Compound, System, Functional, Remark, Result
"decomposition CH3NH2* → CH2NH2* + H* over Ni-terminated δ-Ni2Si(100), indexed with b < a < c", -, harmonic transition-state theory on r²SCAN+rVV10//rev-vdW-DF2, the same calculation in rev-vdW-DF2 missed its lab check on barriers, "log10(k1/s⁻¹), forward step, T = 200 °C 2.5; log10(k1/s⁻¹), forward step, T = 300 °C 4.2; log10(k1/s⁻¹), forward step, T = 400 °C 5.3; log10 of the backward rate constant in site⁻¹ s⁻¹ at 300 °C and unit coverages 8.5; log10 of the probability of reaction per surface impingement from the gas at 300 °C 0.0"
adlayer of CuCp on Cu(111), lateral cell area: 1.41 nm², optB88-vdW//rev-vdW-DF2, not checked against measurements, "average formation energy per adsorbate with respect to solid Cu, CH4 gas and H2 gas, 0.7 adsorbates/nm² 5.76 eV; average formation energy per adsorbate with respect to solid Cu, CH4 gas and H2 gas, 1.4 adsorbates/nm² 5.67 eV; average formation energy per adsorbate with respect to solid Cu, CH4 gas and H2 gas, 2.1 adsorbates/nm² 5.65 eV; average formation energy per adsorbate with respect to solid Cu, CH4 gas and H2 gas, 2.8 adsorbates/nm² 5.62 eV; average formation energy per adsorbate with respect to solid Cu, CH4 gas and H2 gas, 3.5 adsorbates/nm² 5.74 eV; average formation energy per adsorbate with respect to solid Cu, CH4 gas and H2 gas, 5.0 adsorbates/nm² 5.94 eV"
gas-phase reaction GaCl3(SMe2) → GaCl3 + Me2S, -, PBE0-D3(BJ), -, "d(Ga-S) to the leaving ligand in the reactant 2.408 Å; total WMBO to the leaving ligand 0.54; relaxed force constant of the cleaved bond, before cleavage 90 N/m; Q_Bader(L), L = leaving ligand, reactant geometry 0.21 e; vertical bond dissociation energy, electronic energy only 155 kJ mol⁻¹"
"amorphous mixed oxide of indium, gallium and zinc in the atomic proportions 5:1:3", "O atom (bonded to 1 In, 1 Ga and 2 Zn; 3.58 Å from the defect) at interstitial H (charge -1; as a hydroxyl; nearest metals In at 2.4 Å, In at 2.6 Å, In at 2.6 Å, Ga at 2.7 Å and In at 3.0 Å)", r²SCAN, "such values missed their lab check; a learned potential made the glass; the structure isn't a minimum in HSE06; it may ionize in a larger cell; metals trap two of the electrons, and in HSE06 such forms are almost never as stable as charge +1", ¹⁷O QCC (C_Q) 2.21 MHz; asymmetry parameter η of the electric field gradient tensor 0.89